Relaxed structures from a DFT study of Ir(EtCp)(cod) adsorbed on Ir(111) precovered with 3.7 CO per nm²

They can include metastable forms and reference structures, such as a clean host or a free molecule. Learned potentials proposed many of the starting structures, and made any amorphous part.

A slab (C6Ir150O6), relaxed in rev-vdW-DF2 with the first 100 atoms held:
162
Lattice="13.643 0 0 -6.8215 11.8152 0 0 0 27.5" pbc="T T F"
Ir 1.364 0.788 6
Ir 4.093 0.788 6
Ir 6.821 0.788 6
Ir 9.55 0.788 6
Ir 12.279 0.788 6
Ir 0 3.151 6
Ir 2.729 3.151 6
Ir 5.457 3.151 6
Ir 8.186 3.151 6
Ir 10.914 3.151 6
Ir -1.364 5.514 6
Ir 1.364 5.514 6
Ir 4.093 5.514 6
Ir 6.822 5.514 6
Ir 9.55 5.514 6
Ir -2.729 7.877 6
Ir 0 7.877 6
Ir 2.729 7.877 6
Ir 5.457 7.877 6
Ir 8.186 7.877 6
Ir -4.093 10.24 6
Ir -1.364 10.24 6
Ir 1.364 10.24 6
Ir 4.093 10.24 6
Ir 6.822 10.24 6
Ir 0 0 8.228
Ir 2.729 0 8.228
Ir 5.457 0 8.228
Ir 8.186 0 8.228
Ir 10.914 0 8.228
Ir -1.364 2.363 8.228
Ir 1.364 2.363 8.228
Ir 4.093 2.363 8.228
Ir 6.822 2.363 8.228
Ir 9.55 2.363 8.228
Ir -2.729 4.726 8.228
Ir 0 4.726 8.228
Ir 2.729 4.726 8.228
Ir 5.457 4.726 8.228
Ir 8.186 4.726 8.228
Ir -4.093 7.089 8.228
Ir -1.364 7.089 8.228
Ir 1.364 7.089 8.228
Ir 4.093 7.089 8.228
Ir 6.821 7.089 8.228
Ir -5.457 9.452 8.228
Ir -2.729 9.452 8.228
Ir 0 9.452 8.228
Ir 2.729 9.452 8.228
Ir 5.457 9.452 8.228
Ir 0 1.575 10.456
Ir 2.729 1.575 10.456
Ir 5.457 1.575 10.456
Ir 8.186 1.575 10.456
Ir 10.914 1.575 10.456
Ir -1.364 3.938 10.456
Ir 1.364 3.938 10.456
Ir 4.093 3.938 10.456
Ir 6.822 3.938 10.456
Ir 9.55 3.938 10.456
Ir -2.729 6.301 10.456
Ir 0 6.301 10.456
Ir 2.729 6.301 10.456
Ir 5.457 6.301 10.456
Ir 8.186 6.301 10.456
Ir -4.093 8.665 10.456
Ir -1.364 8.665 10.456
Ir 1.364 8.665 10.456
Ir 4.093 8.665 10.456
Ir 6.821 8.665 10.456
Ir -5.457 11.027 10.456
Ir -2.729 11.027 10.456
Ir 0 11.027 10.456
Ir 2.729 11.027 10.456
Ir 5.457 11.027 10.456
Ir 1.364 0.788 12.684
Ir 4.093 0.788 12.684
Ir 6.821 0.788 12.684
Ir 9.55 0.788 12.684
Ir 12.279 0.788 12.684
Ir 0 3.151 12.684
Ir 2.729 3.151 12.684
Ir 5.457 3.151 12.684
Ir 8.186 3.151 12.684
Ir 10.914 3.151 12.684
Ir -1.364 5.514 12.684
Ir 1.364 5.514 12.684
Ir 4.093 5.514 12.684
Ir 6.822 5.514 12.684
Ir 9.55 5.514 12.684
Ir -2.729 7.877 12.684
Ir 0 7.877 12.684
Ir 2.729 7.877 12.684
Ir 5.457 7.877 12.684
Ir 8.186 7.877 12.684
Ir -4.093 10.24 12.684
Ir -1.364 10.24 12.684
Ir 1.364 10.24 12.684
Ir 4.093 10.24 12.684
Ir 6.822 10.24 12.684
Ir 8.187 0.005 14.895
Ir 10.916 0.013 14.908
Ir 1.365 2.362 14.898
Ir 4.098 2.361 14.891
Ir 6.823 2.379 14.913
Ir 9.56 2.36 14.91
Ir 12.266 2.358 14.907
Ir -2.73 4.736 14.91
Ir 0.001 4.728 14.893
Ir 2.734 4.74 14.906
Ir 5.471 4.722 14.912
Ir 8.178 4.72 14.909
Ir -4.083 7.084 14.913
Ir -1.377 7.083 14.913
Ir 1.378 7.079 14.91
Ir 4.087 7.081 14.908
Ir 6.822 7.099 14.909
Ir -0.004 9.447 14.896
Ir 2.737 9.45 14.896
Ir 5.473 9.443 14.916
Ir 8.179 9.443 14.909
Ir -2.729 9.461 14.908
Ir -6.822 11.813 14.892
Ir -4.081 11.804 14.907
Ir -1.376 11.808 14.908
Ir 0.015 1.575 17.072
Ir 2.719 1.593 17.072
Ir 5.45 1.578 17.07
Ir 8.178 1.552 17.066
Ir -1.342 3.944 17.068
Ir 1.357 3.92 17.072
Ir 4.081 3.916 17.067
Ir 9.549 3.937 17.062
Ir 0 6.295 17.067
Ir 5.457 6.302 17.062
Ir 8.185 6.301 17.06
Ir -4.092 8.666 17.063
Ir -1.343 8.673 17.067
Ir 1.361 8.684 17.071
Ir 4.079 8.68 17.067
Ir -5.469 11.047 17.067
Ir 0.019 11.022 17.072
Ir 2.709 11.014 17.071
Ir 5.465 11.036 17.067
Ir 10.913 1.573 17.308
Ir 6.816 3.934 17.312
Ir -2.722 6.302 17.312
Ir 2.722 6.305 17.305
Ir 6.816 8.674 17.311
Ir -2.73 11.03 17.307
C 10.914 1.592 19.153
C 6.83 3.938 19.157
C -2.733 6.304 19.157
C 2.748 6.293 19.15
C 6.827 8.655 19.156
C -2.738 11.021 19.152
O 10.912 1.606 20.308
O 6.838 3.943 20.312
O -2.743 6.306 20.313
O 2.764 6.287 20.305
O 6.833 8.644 20.311
O -2.745 11.014 20.307

A slab (C6Ir150O6), relaxed in rev-vdW-DF2 with the first 100 atoms held:
162
Lattice="13.643 0 0 -6.8215 11.8152 0 0 0 27.5" pbc="T T F"
Ir 1.364 0.788 6
Ir 4.093 0.788 6
Ir 6.821 0.788 6
Ir 9.55 0.788 6
Ir 12.279 0.788 6
Ir 0 3.151 6
Ir 2.729 3.151 6
Ir 5.457 3.151 6
Ir 8.186 3.151 6
Ir 10.914 3.151 6
Ir -1.364 5.514 6
Ir 1.364 5.514 6
Ir 4.093 5.514 6
Ir 6.822 5.514 6
Ir 9.55 5.514 6
Ir -2.729 7.877 6
Ir 0 7.877 6
Ir 2.729 7.877 6
Ir 5.457 7.877 6
Ir 8.186 7.877 6
Ir -4.093 10.24 6
Ir -1.364 10.24 6
Ir 1.364 10.24 6
Ir 4.093 10.24 6
Ir 6.822 10.24 6
Ir 0 0 8.228
Ir 2.729 0 8.228
Ir 5.457 0 8.228
Ir 8.186 0 8.228
Ir 10.914 0 8.228
Ir -1.364 2.363 8.228
Ir 1.364 2.363 8.228
Ir 4.093 2.363 8.228
Ir 6.822 2.363 8.228
Ir 9.55 2.363 8.228
Ir -2.729 4.726 8.228
Ir 0 4.726 8.228
Ir 2.729 4.726 8.228
Ir 5.457 4.726 8.228
Ir 8.186 4.726 8.228
Ir -4.093 7.089 8.228
Ir -1.364 7.089 8.228
Ir 1.364 7.089 8.228
Ir 4.093 7.089 8.228
Ir 6.821 7.089 8.228
Ir -5.457 9.452 8.228
Ir -2.729 9.452 8.228
Ir 0 9.452 8.228
Ir 2.729 9.452 8.228
Ir 5.457 9.452 8.228
Ir 0 1.575 10.456
Ir 2.729 1.575 10.456
Ir 5.457 1.575 10.456
Ir 8.186 1.575 10.456
Ir 10.914 1.575 10.456
Ir -1.364 3.938 10.456
Ir 1.364 3.938 10.456
Ir 4.093 3.938 10.456
Ir 6.822 3.938 10.456
Ir 9.55 3.938 10.456
Ir -2.729 6.301 10.456
Ir 0 6.301 10.456
Ir 2.729 6.301 10.456
Ir 5.457 6.301 10.456
Ir 8.186 6.301 10.456
Ir -4.093 8.665 10.456
Ir -1.364 8.665 10.456
Ir 1.364 8.665 10.456
Ir 4.093 8.665 10.456
Ir 6.821 8.665 10.456
Ir -5.457 11.027 10.456
Ir -2.729 11.027 10.456
Ir 0 11.027 10.456
Ir 2.729 11.027 10.456
Ir 5.457 11.027 10.456
Ir 1.364 0.788 12.684
Ir 4.093 0.788 12.684
Ir 6.821 0.788 12.684
Ir 9.55 0.788 12.684
Ir 12.279 0.788 12.684
Ir 0 3.151 12.684
Ir 2.729 3.151 12.684
Ir 5.457 3.151 12.684
Ir 8.186 3.151 12.684
Ir 10.914 3.151 12.684
Ir -1.364 5.514 12.684
Ir 1.364 5.514 12.684
Ir 4.093 5.514 12.684
Ir 6.822 5.514 12.684
Ir 9.55 5.514 12.684
Ir -2.729 7.877 12.684
Ir 0 7.877 12.684
Ir 2.729 7.877 12.684
Ir 5.457 7.877 12.684
Ir 8.186 7.877 12.684
Ir -4.093 10.24 12.684
Ir -1.364 10.24 12.684
Ir 1.364 10.24 12.684
Ir 4.093 10.24 12.684
Ir 6.822 10.24 12.684
Ir 5.457 0.01 14.912
Ir -1.357 2.357 14.897
Ir 1.369 2.373 14.907
Ir 4.104 2.356 14.916
Ir 6.805 2.354 14.912
Ir 9.55 2.356 14.89
Ir -2.721 4.729 14.895
Ir 0.018 4.719 14.911
Ir 2.724 4.718 14.906
Ir 5.455 4.737 14.908
Ir 8.181 4.724 14.892
Ir -4.092 7.095 14.896
Ir -1.361 7.104 14.908
Ir 1.367 7.089 14.898
Ir 4.104 7.083 14.911
Ir 6.81 7.084 14.91
Ir -2.717 9.449 14.909
Ir -0.006 9.449 14.907
Ir -5.456 9.466 14.913
Ir 2.728 9.463 14.911
Ir 5.459 9.45 14.889
Ir -6.807 11.807 14.915
Ir -4.102 11.809 14.91
Ir 1.373 11.807 14.91
Ir 4.084 11.806 14.911
Ir -0.022 1.579 17.067
Ir 2.729 1.576 17.062
Ir 8.204 1.598 17.064
Ir 10.917 1.601 17.072
Ir -1.387 3.935 17.07
Ir 4.093 3.941 17.063
Ir 6.847 3.946 17.066
Ir 9.556 3.94 17.076
Ir -2.746 6.283 17.07
Ir 0.003 6.305 17.067
Ir 2.719 6.314 17.067
Ir 8.207 6.295 17.071
Ir -4.101 8.639 17.066
Ir 1.366 8.646 17.067
Ir 4.098 8.671 17.07
Ir 6.817 8.667 17.073
Ir -2.728 11.027 17.061
Ir 0.001 11.027 17.061
Ir 5.455 11.018 17.07
Ir 5.462 1.579 17.311
Ir 1.353 3.943 17.31
Ir 5.457 6.304 17.31
Ir -1.368 8.658 17.313
Ir -5.465 11.027 17.31
Ir 2.732 11.032 17.311
C 5.467 1.575 19.156
C 1.377 3.927 19.155
C 5.454 6.292 19.155
C -1.366 8.677 19.158
C -5.441 11.031 19.155
C 2.715 11.029 19.156
O 5.467 1.573 20.312
O 1.39 3.918 20.31
O 5.45 6.283 20.31
O -1.367 8.692 20.313
O -5.425 11.036 20.31
O 2.702 11.028 20.311

A slab (C6Ir150O6), relaxed in rev-vdW-DF2 with the first 100 atoms held:
162
Lattice="13.643 0 0 -6.8215 11.8152 0 0 0 27.5" pbc="T T F"
Ir 1.364 0.788 6
Ir 4.093 0.788 6
Ir 6.821 0.788 6
Ir 9.55 0.788 6
Ir 12.279 0.788 6
Ir 0 3.151 6
Ir 2.729 3.151 6
Ir 5.457 3.151 6
Ir 8.186 3.151 6
Ir 10.914 3.151 6
Ir -1.364 5.514 6
Ir 1.364 5.514 6
Ir 4.093 5.514 6
Ir 6.822 5.514 6
Ir 9.55 5.514 6
Ir -2.729 7.877 6
Ir 0 7.877 6
Ir 2.729 7.877 6
Ir 5.457 7.877 6
Ir 8.186 7.877 6
Ir -4.093 10.24 6
Ir -1.364 10.24 6
Ir 1.364 10.24 6
Ir 4.093 10.24 6
Ir 6.822 10.24 6
Ir 0 0 8.228
Ir 2.729 0 8.228
Ir 5.457 0 8.228
Ir 8.186 0 8.228
Ir 10.914 0 8.228
Ir -1.364 2.363 8.228
Ir 1.364 2.363 8.228
Ir 4.093 2.363 8.228
Ir 6.822 2.363 8.228
Ir 9.55 2.363 8.228
Ir -2.729 4.726 8.228
Ir 0 4.726 8.228
Ir 2.729 4.726 8.228
Ir 5.457 4.726 8.228
Ir 8.186 4.726 8.228
Ir -4.093 7.089 8.228
Ir -1.364 7.089 8.228
Ir 1.364 7.089 8.228
Ir 4.093 7.089 8.228
Ir 6.821 7.089 8.228
Ir -5.457 9.452 8.228
Ir -2.729 9.452 8.228
Ir 0 9.452 8.228
Ir 2.729 9.452 8.228
Ir 5.457 9.452 8.228
Ir 0 1.575 10.456
Ir 2.729 1.575 10.456
Ir 5.457 1.575 10.456
Ir 8.186 1.575 10.456
Ir 10.914 1.575 10.456
Ir -1.364 3.938 10.456
Ir 1.364 3.938 10.456
Ir 4.093 3.938 10.456
Ir 6.822 3.938 10.456
Ir 9.55 3.938 10.456
Ir -2.729 6.301 10.456
Ir 0 6.301 10.456
Ir 2.729 6.301 10.456
Ir 5.457 6.301 10.456
Ir 8.186 6.301 10.456
Ir -4.093 8.665 10.456
Ir -1.364 8.665 10.456
Ir 1.364 8.665 10.456
Ir 4.093 8.665 10.456
Ir 6.821 8.665 10.456
Ir -5.457 11.027 10.456
Ir -2.729 11.027 10.456
Ir 0 11.027 10.456
Ir 2.729 11.027 10.456
Ir 5.457 11.027 10.456
Ir 1.364 0.788 12.684
Ir 4.093 0.788 12.684
Ir 6.821 0.788 12.684
Ir 9.55 0.788 12.684
Ir 12.279 0.788 12.684
Ir 0 3.151 12.684
Ir 2.729 3.151 12.684
Ir 5.457 3.151 12.684
Ir 8.186 3.151 12.684
Ir 10.914 3.151 12.684
Ir -1.364 5.514 12.684
Ir 1.364 5.514 12.684
Ir 4.093 5.514 12.684
Ir 6.822 5.514 12.684
Ir 9.55 5.514 12.684
Ir -2.729 7.877 12.684
Ir 0 7.877 12.684
Ir 2.729 7.877 12.684
Ir 5.457 7.877 12.684
Ir 8.186 7.877 12.684
Ir -4.093 10.24 12.684
Ir -1.364 10.24 12.684
Ir 1.364 10.24 12.684
Ir 4.093 10.24 12.684
Ir 6.822 10.24 12.684
Ir 2.729 0.014 14.91
Ir 5.459 -0.001 14.89
Ir 8.186 0.014 14.909
Ir -1.364 2.373 14.913
Ir 1.374 2.356 14.909
Ir 4.086 2.357 14.914
Ir 6.832 2.357 14.916
Ir 9.542 2.355 14.906
Ir -2.712 4.716 14.915
Ir -0.014 4.718 14.913
Ir 2.733 4.721 14.892
Ir 5.457 4.735 14.911
Ir 8.186 4.724 14.892
Ir -4.089 7.087 14.895
Ir -1.363 7.1 14.903
Ir 1.362 7.089 14.896
Ir 4.109 7.083 14.907
Ir 6.809 7.082 14.906
Ir -2.715 9.448 14.908
Ir -0.009 9.446 14.907
Ir -5.458 9.457 14.901
Ir 2.73 9.455 14.899
Ir 5.459 9.464 14.905
Ir 4.104 11.813 14.908
Ir 6.814 11.812 14.906
Ir -0.001 1.575 17.062
Ir 5.456 1.565 17.07
Ir 10.916 1.574 17.062
Ir 4.086 3.946 17.07
Ir 6.829 3.946 17.067
Ir 1.378 3.959 17.065
Ir 9.537 3.955 17.066
Ir -2.752 6.309 17.067
Ir 0.024 6.309 17.068
Ir 2.713 6.3 17.071
Ir 8.198 6.303 17.071
Ir -4.107 8.655 17.068
Ir 1.38 8.659 17.07
Ir 4.069 8.666 17.065
Ir 6.845 8.668 17.067
Ir -5.452 11.007 17.065
Ir -2.724 11.032 17.068
Ir -0.004 11.029 17.071
Ir 2.721 11.005 17.064
Ir 2.732 1.575 17.312
Ir 8.179 1.579 17.309
Ir -1.365 3.943 17.306
Ir 5.457 6.303 17.307
Ir -1.369 8.665 17.311
Ir 5.454 11.024 17.314
C 2.716 1.574 19.157
C 8.204 1.568 19.154
C -1.359 3.94 19.152
C 5.459 6.319 19.152
C -1.36 8.663 19.156
C 5.461 11.033 19.159
O 2.703 1.574 20.312
O 8.22 1.563 20.309
O -1.356 3.938 20.308
O 5.459 6.332 20.307
O -1.355 8.66 20.311
O 5.464 11.039 20.315

A slab (C6Ir150O6), relaxed in rev-vdW-DF2 with the first 100 atoms held:
162
Lattice="13.643 0 0 -6.8215 11.8152 0 0 0 27.5" pbc="T T F"
Ir 1.364 0.788 6
Ir 4.093 0.788 6
Ir 6.821 0.788 6
Ir 9.55 0.788 6
Ir 12.279 0.788 6
Ir 0 3.151 6
Ir 2.729 3.151 6
Ir 5.457 3.151 6
Ir 8.186 3.151 6
Ir 10.914 3.151 6
Ir -1.364 5.514 6
Ir 1.364 5.514 6
Ir 4.093 5.514 6
Ir 6.822 5.514 6
Ir 9.55 5.514 6
Ir -2.729 7.877 6
Ir 0 7.877 6
Ir 2.729 7.877 6
Ir 5.457 7.877 6
Ir 8.186 7.877 6
Ir -4.093 10.24 6
Ir -1.364 10.24 6
Ir 1.364 10.24 6
Ir 4.093 10.24 6
Ir 6.822 10.24 6
Ir 0 0 8.228
Ir 2.729 0 8.228
Ir 5.457 0 8.228
Ir 8.186 0 8.228
Ir 10.914 0 8.228
Ir -1.364 2.363 8.228
Ir 1.364 2.363 8.228
Ir 4.093 2.363 8.228
Ir 6.822 2.363 8.228
Ir 9.55 2.363 8.228
Ir -2.729 4.726 8.228
Ir 0 4.726 8.228
Ir 2.729 4.726 8.228
Ir 5.457 4.726 8.228
Ir 8.186 4.726 8.228
Ir -4.093 7.089 8.228
Ir -1.364 7.089 8.228
Ir 1.364 7.089 8.228
Ir 4.093 7.089 8.228
Ir 6.821 7.089 8.228
Ir -5.457 9.452 8.228
Ir -2.729 9.452 8.228
Ir 0 9.452 8.228
Ir 2.729 9.452 8.228
Ir 5.457 9.452 8.228
Ir 0 1.575 10.456
Ir 2.729 1.575 10.456
Ir 5.457 1.575 10.456
Ir 8.186 1.575 10.456
Ir 10.914 1.575 10.456
Ir -1.364 3.938 10.456
Ir 1.364 3.938 10.456
Ir 4.093 3.938 10.456
Ir 6.822 3.938 10.456
Ir 9.55 3.938 10.456
Ir -2.729 6.301 10.456
Ir 0 6.301 10.456
Ir 2.729 6.301 10.456
Ir 5.457 6.301 10.456
Ir 8.186 6.301 10.456
Ir -4.093 8.665 10.456
Ir -1.364 8.665 10.456
Ir 1.364 8.665 10.456
Ir 4.093 8.665 10.456
Ir 6.821 8.665 10.456
Ir -5.457 11.027 10.456
Ir -2.729 11.027 10.456
Ir 0 11.027 10.456
Ir 2.729 11.027 10.456
Ir 5.457 11.027 10.456
Ir 1.364 0.788 12.684
Ir 4.093 0.788 12.684
Ir 6.821 0.788 12.684
Ir 9.55 0.788 12.684
Ir 12.279 0.788 12.684
Ir 0 3.151 12.684
Ir 2.729 3.151 12.684
Ir 5.457 3.151 12.684
Ir 8.186 3.151 12.684
Ir 10.914 3.151 12.684
Ir -1.364 5.514 12.684
Ir 1.364 5.514 12.684
Ir 4.093 5.514 12.684
Ir 6.822 5.514 12.684
Ir 9.55 5.514 12.684
Ir -2.729 7.877 12.684
Ir 0 7.877 12.684
Ir 2.729 7.877 12.684
Ir 5.457 7.877 12.684
Ir 8.186 7.877 12.684
Ir -4.093 10.24 12.684
Ir -1.364 10.24 12.684
Ir 1.364 10.24 12.684
Ir 4.093 10.24 12.684
Ir 6.822 10.24 12.684
Ir -1.364 2.361 14.899
Ir 1.365 2.373 14.904
Ir 4.092 2.363 14.898
Ir 6.826 2.365 14.895
Ir 9.556 2.373 14.904
Ir 0.01 4.72 14.912
Ir 2.72 4.721 14.904
Ir 5.457 4.745 14.91
Ir 8.197 4.72 14.905
Ir 10.907 4.72 14.91
Ir -4.091 7.088 14.898
Ir -1.363 7.099 14.91
Ir 1.367 7.09 14.899
Ir 4.105 7.082 14.915
Ir 6.811 7.082 14.912
Ir -2.718 9.445 14.905
Ir -0.006 9.443 14.904
Ir -5.456 9.464 14.912
Ir 2.728 9.463 14.913
Ir 5.46 9.451 14.888
Ir -6.809 11.808 14.915
Ir -4.11 11.806 14.91
Ir -1.363 11.81 14.895
Ir 1.38 11.806 14.912
Ir 4.083 11.81 14.913
Ir -0.018 1.579 17.068
Ir 2.754 1.579 17.067
Ir 5.458 1.575 17.077
Ir 8.161 1.578 17.066
Ir 10.933 1.583 17.07
Ir -1.365 3.931 17.068
Ir 4.102 3.915 17.067
Ir 6.811 3.915 17.064
Ir -2.737 6.306 17.068
Ir 0.007 6.306 17.068
Ir 2.716 6.315 17.068
Ir 8.2 6.316 17.067
Ir -4.098 8.645 17.067
Ir 1.367 8.645 17.07
Ir 4.098 8.671 17.071
Ir 6.818 8.667 17.073
Ir -2.713 11.048 17.064
Ir -0.015 11.047 17.066
Ir 5.455 11.02 17.071
Ir 1.359 3.942 17.311
Ir 9.546 3.938 17.314
Ir 5.454 6.3 17.306
Ir -1.366 8.668 17.314
Ir -5.458 11.031 17.306
Ir 2.729 11.027 17.307
C 1.372 3.933 19.156
C 9.542 3.933 19.159
C 5.46 6.288 19.152
C -1.365 8.671 19.159
C -5.445 11.03 19.152
C 2.719 11.032 19.152
O 1.378 3.93 20.311
O 9.538 3.931 20.314
O 5.462 6.28 20.307
O -1.366 8.675 20.314
O -5.437 11.031 20.307
O 2.712 11.035 20.308

A slab (C21H21Ir151O6), relaxed in rev-vdW-DF2 with the first 100 atoms held:
199
Lattice="13.643 0 0 -6.8215 11.8152 0 0 0 32.5" pbc="T T F"
Ir 1.364 0.788 6
Ir 4.093 0.788 6
Ir 6.821 0.788 6
Ir 9.55 0.788 6
Ir 12.279 0.788 6
Ir 0 3.151 6
Ir 2.729 3.151 6
Ir 5.457 3.151 6
Ir 8.186 3.151 6
Ir 10.914 3.151 6
Ir -1.364 5.514 6
Ir 1.364 5.514 6
Ir 4.093 5.514 6
Ir 6.822 5.514 6
Ir 9.55 5.514 6
Ir -2.729 7.877 6
Ir 0 7.877 6
Ir 2.729 7.877 6
Ir 5.457 7.877 6
Ir 8.186 7.877 6
Ir -4.093 10.24 6
Ir -1.364 10.24 6
Ir 1.364 10.24 6
Ir 4.093 10.24 6
Ir 6.822 10.24 6
Ir 0 0 8.228
Ir 2.729 0 8.228
Ir 5.457 0 8.228
Ir 8.186 0 8.228
Ir 10.914 0 8.228
Ir -1.364 2.363 8.228
Ir 1.364 2.363 8.228
Ir 4.093 2.363 8.228
Ir 6.822 2.363 8.228
Ir 9.55 2.363 8.228
Ir -2.729 4.726 8.228
Ir 0 4.726 8.228
Ir 2.729 4.726 8.228
Ir 5.457 4.726 8.228
Ir 8.186 4.726 8.228
Ir -4.093 7.089 8.228
Ir -1.364 7.089 8.228
Ir 1.364 7.089 8.228
Ir 4.093 7.089 8.228
Ir 6.821 7.089 8.228
Ir -5.457 9.452 8.228
Ir -2.729 9.452 8.228
Ir 0 9.452 8.228
Ir 2.729 9.452 8.228
Ir 5.457 9.452 8.228
Ir 0 1.575 10.456
Ir 2.729 1.575 10.456
Ir 5.457 1.575 10.456
Ir 8.186 1.575 10.456
Ir 10.914 1.575 10.456
Ir -1.364 3.938 10.456
Ir 1.364 3.938 10.456
Ir 4.093 3.938 10.456
Ir 6.822 3.938 10.456
Ir 9.55 3.938 10.456
Ir -2.729 6.301 10.456
Ir 0 6.301 10.456
Ir 2.729 6.301 10.456
Ir 5.457 6.301 10.456
Ir 8.186 6.301 10.456
Ir -4.093 8.665 10.456
Ir -1.364 8.665 10.456
Ir 1.364 8.665 10.456
Ir 4.093 8.665 10.456
Ir 6.821 8.665 10.456
Ir -5.457 11.027 10.456
Ir -2.729 11.027 10.456
Ir 0 11.027 10.456
Ir 2.729 11.027 10.456
Ir 5.457 11.027 10.456
Ir 1.364 0.788 12.684
Ir 4.093 0.788 12.684
Ir 6.821 0.788 12.684
Ir 9.55 0.788 12.684
Ir 12.279 0.788 12.684
Ir 0 3.151 12.684
Ir 2.729 3.151 12.684
Ir 5.457 3.151 12.684
Ir 8.186 3.151 12.684
Ir 10.914 3.151 12.684
Ir -1.364 5.514 12.684
Ir 1.364 5.514 12.684
Ir 4.093 5.514 12.684
Ir 6.822 5.514 12.684
Ir 9.55 5.514 12.684
Ir -2.729 7.877 12.684
Ir 0 7.877 12.684
Ir 2.729 7.877 12.684
Ir 5.457 7.877 12.684
Ir 8.186 7.877 12.684
Ir -4.093 10.24 12.684
Ir -1.364 10.24 12.684
Ir 1.364 10.24 12.684
Ir 4.093 10.24 12.684
Ir 6.822 10.24 12.684
Ir 2.73 0.009 14.91
Ir 4.08 2.348 14.908
Ir -1.367 2.374 14.909
Ir 1.374 2.351 14.912
Ir 6.827 2.357 14.889
Ir 9.558 2.374 14.914
Ir -0.01 4.717 14.901
Ir 2.73 4.719 14.89
Ir 5.461 4.728 14.9
Ir 8.201 4.723 14.902
Ir 10.918 4.71 14.933
Ir -4.088 7.098 14.91
Ir -1.37 7.085 14.897
Ir 1.359 7.092 14.886
Ir 4.099 7.091 14.897
Ir 6.822 7.087 14.906
Ir -5.443 9.445 14.907
Ir -2.737 9.446 14.908
Ir -0.003 9.47 14.905
Ir 2.728 9.457 14.887
Ir 5.46 9.471 14.91
Ir -1.355 11.807 14.907
Ir 1.356 11.81 14.913
Ir 4.106 11.813 14.921
Ir 6.814 11.811 14.907
Ir 0.004 1.566 17.062
Ir 5.473 1.59 17.063
Ir 8.173 1.574 17.071
Ir 10.908 1.558 17.07
Ir 6.812 3.93 17.059
Ir 1.385 3.965 17.061
Ir 4.1 3.951 17.073
Ir -2.711 6.324 17.072
Ir 0.017 6.319 17.067
Ir 2.718 6.307 17.064
Ir 5.443 6.304 17.114
Ir 8.163 6.302 17.064
Ir -1.357 8.645 17.068
Ir 6.814 8.644 17.065
Ir 1.376 8.652 17.071
Ir 4.074 8.655 17.07
Ir -5.451 11.026 17.058
Ir -2.729 11.027 17.061
Ir 2.728 11.012 17.07
Ir 2.73 1.578 17.327
Ir -1.335 3.939 17.3
Ir 9.52 3.936 17.302
Ir -4.094 8.659 17.327
Ir -0.001 11.025 17.324
Ir 5.45 11.021 17.317
C -1.181 3.876 19.133
C 9.413 3.94 19.136
H 4.854 6.558 19.143
C 2.715 1.578 19.162
C -4.08 8.669 19.165
C -0.035 11.038 19.16
C 5.565 11.043 19.152
H 4.315 4.182 19.312
H 1.742 7.013 19.702
H 6.969 7.385 19.758
H 1.627 4.349 20.001
C 5.379 5.962 19.954
H 6.707 3.237 20.094
C 5.001 4.585 20.102
H 2.403 9.263 20.169
O 2.702 1.597 20.323
O -1.093 3.828 20.288
O 9.353 3.944 20.295
O -4.076 8.674 20.324
O -0.063 11.048 20.32
O 5.659 11.061 20.307
H 7.499 5.825 20.369
C 6.688 6.566 20.44
C 1.855 6.484 20.649
C 5.868 3.531 20.755
C 1.783 5.063 20.808
H 5.251 2.628 20.892
H 3.923 9.03 21.06
C 2.88 9.369 21.157
H 2.882 10.439 21.409
Ir 3.858 5.722 21.458
H 6.286 8.192 21.812
C 2.094 7.086 21.927
C 6.549 7.123 21.868
H 7.349 4.517 22.024
C 6.369 4.027 22.124
C 1.981 4.749 22.184
C 2.15 8.554 22.224
H 1.114 8.927 22.326
H 7.518 7.071 22.401
H 1.963 3.757 22.625
C 5.467 6.418 22.662
H 6.528 3.165 22.789
C 5.37 4.986 22.77
C 2.21 6 22.871
H 2.627 8.702 23.206
H 5.092 7 23.514
H 4.895 4.603 23.68
H 2.375 6.115 23.941
